Simulation summary

SrRhGe3 [I4mm] (at 7.5 GPa) was studied in r2SCAN+SOC, where its density of states within about 0.2 eV of the Fermi level equals 0.318 states/eV per atom.
tetragonal AlTaTi [No. 129] (on the lattice of MgTiTa) was studied in PBEsol, where its density of states within about 0.2 eV of the Fermi level equals 1.114 states/eV per atom, its Drude plasma energy (mean over directions) equals 4.534 eV, its Drude plasma energy (in the basal plane) equals 5.274 eV, its Drude plasma energy (along c) equals 2.457 eV, its resistivity times mean free path, ρλ (mean over directions) equals 9.196 10⁻¹⁶ Ω m² and its resistivity times mean free path, ρλ (in the basal plane) equals 6.867 10⁻¹⁶ Ω m².
Within WC, orthorhombic AlI3Na2 [No. 71] is found to have a formation energy of -1.0 eV per atom.
Within PBEsol, CGaTa2 MAX phase (+1.2% uniaxial strain along [1-100]) is found to have a density of states within about 0.2 eV of the Fermi level of 0.388 states/eV per atom, an energy relative to the unstrained cell of 1.582 meV/atom and a uniaxial stress, positive in tension of 3.080 GPa.